VTiSi4 (110) [F222], 6.0 Å film; rMS-RPBEl; work function φ: 4.15 eV
Ag6Al, (101) slab, about 9 Å thick ({771} on the underlying cubic axes); GGA-PBEsol; work function φ: 4.30 eV